Computed values

Si in an interstitial position in InAl₃P₄ (P4̄3m, no. 215) (ordered phase of the alloy) was studied in r2SCAN (remark: the guest may have taken a host atom's site), where its net atomic charge of Si from Bader analysis, defect charge state +4 equals 1.97 e and its net atomic charge of Si from Bader analysis, defect charge state 0 equals -0.89 e.
Within r2SCAN+rVV10, a Si substitutional on Bi in rhombohedral Bi₂Te₃ is found to have a net atomic charge of Si from Bader analysis, defect charge state +1 of 0.71 e and a net atomic charge of Si from Bader analysis, defect charge state -1 of 0.43 e.
Si in an interstitial position in rhombohedral LaAlO₃ (R3̄c, no. 167) was studied in r2SCAN, where its net atomic charge of Si from Bader analysis, defect charge state +4 equals 3.26 e, its net atomic charge of Si from Bader analysis, defect charge state +3 equals 2.71 e, its net atomic charge of Si from Bader analysis, defect charge state +2 equals 2.20 e, its net atomic charge of Si from Bader analysis, defect charge state +1 equals 1.84 e and its net atomic charge of Si from Bader analysis, defect charge state 0 equals 1.29 e.